Simulation summary

| Compound | Symmetry | Functional | Remark | m_e* [m_0] | observed |
|---|---|---|---|---|---|
| Ca4CdCuO6 (calcium cadmium copper oxide) | #12 | DFT-PBEsol | - | 1.77 | - |
| Na2ThSnS4 (sodium thorium tin sulfide) | #10 | DFT-PBEsol | - | 0.93 | - |
| Cd2Sn3O8 (cadmium tin oxide) | #12 | r2SCAN+D3(BJ) | - | 0.24 | - |
| In2PbICl5 | #1 | DFT-PBEsol | - | 1.22 | - |
| Rb2Li2MgZnSe4 | #21 | DFT-PBEsol | - | 0.21 | - |
| CsSrCO3F | P-6m2 | DFT-r2SCAN | - | 0.53 | - |
| CdIn2S4 | I-4 | DFT (LDA) | - | 0.16 | CdIn2S4 (Fd-3m): electron mass 0.3 m_e (density-of-states, Seebeck effect) |
| LaYV2O8 | I-4m2 | r2SCAN-L | - | 1.27 | - |
| HgAlSI | #156 | BEEF-vdW | - | 0.31 | - |
| Cu2InAlSeS3 | P1 | GAM | - | 0.18 | - |
| SrHOBr | #186 | DFT-r2SCAN | - | 0.36 | - |
| Sr2TiGeO6 | #225 | DFT (LDA) | doubtful | 1.40 | - |